| Compound | Symmetry | Case | Method | Density of states within about 0.4 eV of the Fermi level [states/eV per atom] |
|---|---|---|---|---|
| ordered Hf0.5Ti1.5Cu | P4mm, tetragonal | - | optB88-vdW | 0.818 |
| NiAs-type aluminium arsenide | P63/mmc, hexagonal | substitutional Se on the Al site, 1 in 18 | LDA | 0.243 |